DFT results

compound; space group; case; functional; remark; result
BiSnCuPd; P3m1, no. 156; -; r2SCAN; -; E_form -0.16 eV atom⁻¹
PtCrS4; P2/m, no. 10; -; LDA; doubtful: it includes the strain energy of another functional's geometry; E_form -0.60 eV atom⁻¹
NbTaO5; Pm, no. 6; +2.4% biaxial strain in the (001) plane; PBEsol; -; lowest optical phonon frequency at Γ (imaginary shown as negative) -332.2 cm^-1
Na4CuPdF8; P-1; -0.8% biaxial strain in the (100) plane; MACE-MPA-0 (machine-learned potential); -; "E_strained − E_unstrained 0.308 meV/atom; mean biaxial stress (tension positive) -0.440 GPa"
B6As5N; P31m, no. 157; -; GFN1-xTB (tight binding); -; "elastic stiffness c13 46.15 GPa; elastic stiffness c33 461.4 GPa; elastic stiffness c44 122.4 GPa; Voigt-Reuss-Hill Poisson ratio ν_VRH 0.174; speed of sound (longitudinal, polycrystalline) 8.434 km s⁻¹; polycrystalline transverse sound velocity 5.301 km s⁻¹"
GaAlIn2Se6; R3, no. 146; -; PBE; -; "mass per unit volume 5.512 g/cm^3; mean distance to the closest neighbouring atom 2.583 Å; lattice constant a 6.775 Å; length of lattice vector c 18.19 Å; average of the 4 shortest interatomic distances from the Se site 2.717 Å"
W3TaSe5Te3; Pm, no. 6; +0.75% uniaxial strain along [100]; PBE+D3(BJ); -; volume per atom 22.0 A^3/atom
SnSi3Ge4; I-42m, no. 121; +2.4% shear strain between [001] and [110]; GFN1-xTB (tight binding); -; "E_strained − E_unstrained 1.824 meV/atom; shearing stress 1.005 GPa"
GeBiInSe4; -; sheet; HSEsol; doubtful; ionisation energy 6.11 eV
CSi3; C2/m; -; PBE; -; density of states within about 0.2 eV of the Fermi energy 0.106 states/eV per atom
Al2InP3; Pmm2, no. 25; -2.4% biaxial strain in the (010) plane; GFN1-xTB (tight binding); -; volume per atom 22.4 A^3/atom
Mg2HgIn2Sn; Pm; -; MACE-MPA-0 (machine-learned potential); -; bulk elastic modulus 38 GPa
Y2Sc5N7; C2/m, no. 12; -; PBEsol; -; volume per atom 12.1 A^3/atom
InTe; Fm-3m, no. 225; at 6 GPa; PBE; without LO-TO splitting; maximum zone-center phonon frequency (no LO-TO splitting) 110 cm^-1
ReMo2S3Se3; -; sheet, -1.5% biaxial strain in its plane; r2SCAN; doubtful; work function 4.08 eV
Ga2SbAsSe3Te3; -; sheet; r2SCAN; doubtful: it includes the strain energy of another functional's geometry; E_form -0.23 eV atom⁻¹